Calculated properties

Q: What does LAK give for SrNiO3 in Pm-3m (remark: doubtful)?
A: The spin polarization near EF is -28.67 %.

Q: What does SCAN give for cubic MnAuPt6 in Fm-3m, No. 225 (remark: not the ground state)?
A: The spin polarization near EF is -11.89 % and the maximum local spin moment is 4.122 μB.

Q: What does HSEsol give for trigonal Ni2Pt7 in P-31m, No. 162 (at 5 GPa) (remark: doubtful)?
A: The spin polarization near EF is -4.58 %.

Q: What does DFT-r2SCAN give for orthorhombic VHf3CN3 in Pmmm, No. 47?
A: The spin polarization near EF is 23.23 %.

Task: estimate the DFT (LDA) result for orthorhombic Zr2MoHf3C2N4 in Amm2, No. 38 (remark: doubtful).
Answer: spin polarization near EF 2.31 %

Q: What does DFT-r2SCAN give for tetragonal Hg3CuTi4 in I4/mmm, No. 139?
A: The spin polarization near EF is 14.01 %, the largest normal-mode wavenumber at the simulation cell's Brillouin-zone center is 237.8 cm^-1 and the maximum local spin moment is 0.895 μB.

Q: What does DFT-HSE06 give for cubic GaNiPdZr in F-43m, No. 216 (constrained to the ZrPdNiSn lattice)?
A: The spin polarization near EF is -3.32 % and the maximum local spin moment is 0.298 μB.

Task: estimate the optB88-vdW result for triclinic Mo2O2IBr3 in P1, No. 1.
Answer: spin polarization near EF -3.09 %

Task: estimate the DFT-r2SCAN result for cubic Co3CaB in Pm-3m, No. 221.
Answer: spin polarization near EF -10.97 % and maximum local spin moment 1.565 μB

Task: estimate the rVV10 result for Mn2Ga2S5 in P-3m1 (remark: not the ground state).
Answer: spin polarization near EF 16.25 % and maximum local spin moment 4.187 μB

Task: estimate the r2SCAN+rVV10 result for Au2CrO2 in P-3m1 (+0.5% biaxial strain in the (0001) plane).
Answer: spin polarization near EF 85.44 %, maximum local spin moment 2.413 μB, energy relative to the unstrained structure 0.567 meV atom⁻¹ and mean in-plane normal stress in the tension-positive convention 1.469 GPa

Task: estimate the DFT-PBEsol result for Nd3SiN in Pm-3m.
Answer: spin polarization near EF 96.34 %, shear modulus (VRH average) 44.32 GPa, E_Hill 110.9 GPa, C11 157.0 GPa, C12 33.11 GPa and C44 35.34 GPa

Q: What does HISS give for orthorhombic AgEu4As in Cmmm, No. 65?
A: The spin polarization near EF is 28.59 % and the maximum local spin moment is 7.144 μB.

Task: estimate the DFT-PBEsol result for trigonal Al2Co7 in P-3m1, No. 164.
Answer: spin polarization near EF -74.13 %, shear modulus (VRH average) 70.79 GPa, E_Hill 190.6 GPa, C11 354.8 GPa, C12 156.6 GPa and C13 110.8 GPa

Task: estimate the optB88-vdW result for 2H-vanadium(IV) selenide.
Answer: spin polarization near EF -43.13 % and maximum local spin moment 0.934 μB

Task: estimate the DFT-PBEsol result for cubic NiIrBa2O6 in Fm-3m, No. 225.
Answer: spin polarization near EF 54.45 % and maximum local spin moment 1.677 μB

Task: estimate the r2SCAN+rVV10 result for trigonal Co2CaO6 in P-31m, No. 162 (+0.75% [11-20] uniaxial strain).
Answer: spin polarization near EF -100 % and maximum local spin moment 1.089 μB

Q: What does WC give for L12 Pt3Ni in Pm-3m, No. 221 (remark: doubtful)?
A: The spin polarization near EF is -43.65 %.

Task: estimate the DFT-PBEsol result for Mo2InGaO6 in Pm (remark: doubtful).
Answer: spin polarization near EF 53.17 %

Q: What does DFT-r2SCAN give for monoclinic InOsO4 in P21/c, No. 14?
A: The spin polarization near EF is -1.19 % and the maximum local spin moment is 1.282 μB.

Q: What does DFT-PBEsol give for orthorhombic AlSn2Mn3 in Cmmm, No. 65 (remark: not the ground state; doubtful: two programs disagree under PBEsol)?
A: The spin polarization near EF is -30.67 %.

Task: estimate the DFT-r2SCAN result for cubic titanium(III) nitride (TiN) in Pm-3m, No. 221.
Answer: spin polarization near EF -21.57 %, maximum local spin moment 0.370 μB, polarization-averaged intraband plasma energy 3.244 eV and mean ρ0 × λ over crystal directions 16.13 10⁻¹⁶ Ω m²
Experimentally, TiN (Fm-3m) has a plasma energy of 7 eV.

Q: What does DFT-HSE06 give for NiIr3 in Pm-3m?
A: The spin polarization near EF is -29.98 % and the maximum local spin moment is 1.169 μB.

Task: estimate the DFT-HSE06 result for trigonal Mo2TiCN2 in P3m1, No. 156.
Answer: spin polarization near EF -57.35 %, shear modulus (VRH average) 236.2 GPa, E_Hill 577.8 GPa, C11 663.4 GPa, C12 208.0 GPa and C13 136.5 GPa

Task: estimate the DFT-HSE06 result for tetragonal In2CoSc3 in P4/mmm, No. 123 (-2.4% isotropic strain within the (110) plane).
Answer: spin polarization near EF 4.79 %, maximum local spin moment 1.789 μB and mean in-plane normal stress in the tension-positive convention -4.314 GPa

Q: What does rVV10 give for NbMoSeTe3 in P3m1?
A: The spin polarization near EF is -14.27 % and the maximum local spin moment is 0.349 μB.

Task: estimate the r2SCAN+rVV10 result for rhombohedral FeMgF6 in R-3, No. 148.
Answer: spin polarization near EF 100 % and maximum local spin moment 3.388 μB

Task: estimate the DFT (LDA) result for cubic NiPt7 in Fm-3m, No. 225.
Answer: spin polarization near EF -22.77 % and maximum local spin moment 0.793 μB

Q: What does DFT-r2SCAN give for tetragonal In6TiHfSc4 in I4/mmm, No. 139 (+0.75% isotropic strain within the (001) plane)?
A: The spin polarization near EF is 18.13 % and the maximum local spin moment is 0.942 μB.

Task: estimate the DFT-r2SCAN result for tetragonal Ni6SiGa in P4/mmm, No. 123.
Answer: spin polarization near EF -67.97 % and maximum local spin moment 0.265 μB

Q: What does DFT-r2SCAN give for VPtGa in P-62m?
A: The spin polarization near EF is 73.85 % and the maximum local spin moment is 1.850 μB.

Q: What does r2SCAN+D3(BJ) give for TaMoS3Te in P3m1 (+2% biaxial strain in the (0001) plane, other dimensions held)?
A: The spin polarization near EF is -21.80 %, the maximum local spin moment is 0.354 μB, the energy relative to the unstrained structure is 9.745 meV atom⁻¹ and the mean in-plane normal stress in the tension-positive convention is 3.844 GPa.